Computed values

[DFT-r2SCAN] BaBiSbSe2 (P21/m): V/N = 35.5 Å³ per atom
[DFT-r2SCAN] NbMoAs₂ (P2₁/m, no. 11): V/N = 17.2 Å³ per atom
[DFT-r2SCAN] Mg₃MnScN₄ (Pmc2₁, no. 26): mass density = 3.58 g/cm^3, E_compound − E_competing phases = 143 meV atom⁻¹, E_coh = 4.52 eV atom⁻¹, DOS(EF) = 0.08 per eV per atom
[r2SCAN+rVV10] CoBTe₃ (C2/m, no. 12): calculated band gap Eg = 0.00 eV
[r2SCAN+rVV10] Mg₂VSe₄F (Pnnm, no. 58): V/N = 24.9 Å³ per atom
[r2SCAN+rVV10] MoSiO₅ (P4/n, no. 85): V/N = 11.8 Å³ per atom
[diffusion Monte Carlo on cohesion (with LDA's fixed nodes)] alpha-B₆O: cohesive energy E_coh from diffusion quantum Monte Carlo = 6.31 eV atom⁻¹
[DFT-r2SCAN] FeAsTe (P21/c): mass density = 7.71 g/cm^3, E_compound − E_competing phases = 42 meV atom⁻¹, E_coh = 3.34 eV atom⁻¹, DOS(EF) = 0.22 per eV per atom; vs experimental value: density 7.98 g/cm³ (arsenopyrite type, 298 K, X-ray density)